r2SCAN+rVV10 run on Pb₆CuTi₅O₁₇ (No. 99) finished: net magnetization = 0.00 Bohr magnetons per atom
r2SCAN run on Ca₂Ru₃O₈ (No. 12) finished: net magnetization = 0.00 Bohr magnetons per atom
PBEsol run on Co5AlSi2 (P4/mmm) (remark: the magnetic order is undecided) finished: net magnetization = 0.39 Bohr magnetons per atom
r2SCAN+U run on Ni₃CoFeRuO₈ (No. 160) finished: net magnetization = 0.00 Bohr magnetons per atom
r2SCAN run on monoclinic Cr₃Te₄ finished: net magnetization = 1.43 Bohr magnetons per atom [expt.: saturation moment per atom = 0.986 μB (monoclinic)]
r2SCAN+rVV10 run on AlNbIrTe5 (Pnma) finished: net magnetization = 0.00 Bohr magnetons per atom
r2SCAN run on Fe₆PdCuAl₈ (No. 123) finished: net magnetization = 0.26 Bohr magnetons per atom
r2SCAN run on Ca₂Y₂O₅ (No. 139) finished: net magnetization = 0.00 Bohr magnetons per atom
r2SCAN run on ScZrN (No. 123) finished: net magnetization = 0.00 Bohr magnetons per atom
r2SCAN+rVV10 run on Cu3AgPO2 (P1) (remark: the magnetic order is undecided) finished: net magnetization = 0.03 Bohr magnetons per atom
r2SCAN+rVV10 run on LaMg₃InAs₄ (No. 10) finished: net magnetization = 0.00 Bohr magnetons per atom
r2SCAN run on Ag₂CdGeO₄ (No. 7) finished: net magnetization = 0.00 Bohr magnetons per atom
r2SCAN+U run on ZnSn₂VO₆ (No. 146) (remark: the magnetic order is undecided) finished: net magnetization = 0.00 Bohr magnetons per atom
r2SCAN run on Na₅Ni₅Al₈O₂₄ (No. 38) (remark: the magnetic order is undecided) finished: net magnetization = 0.07 Bohr magnetons per atom
r2SCAN+rVV10 run on In3As5O12 (I-43m) finished: net magnetization = 0.00 Bohr magnetons per atom
r2SCAN run on Si₅P₆H₁₄ (No. 199) finished: net magnetization = 0.00 Bohr magnetons per atom